Computed values

| formula | system | theory | remark | distance from Zr to its nearest bonded O neighbour [Å] | longest Zr-O bond distance [Å] | Zr–N bond length to the adsorbate [Å] |
|---|---|---|---|---|---|---|
| hydroxylated monoclinic ZrO<sub>2</sub>(-111) surface (4.5 bridging OH/nm²) | surface Zr atom (bonded to 6 O, and to N of the adsorbate; 1.5 Å below the adsorbate-free surface's top heavy atom) beside the adsorbed product of the step O-Zr(C5H5)(NMe2)2* + O3 → O-Zr(C5H5)(NMe2)(NMeCH2-OOOH)* (earlier: ZrCp(NMe2)3 binds at O-H and loses NMe2 as HNMe2), coverage 0.75 per nm² | r2SCAN+rVV10 | the product may have lower forms | 2.07 | 2.25 | 2.43 |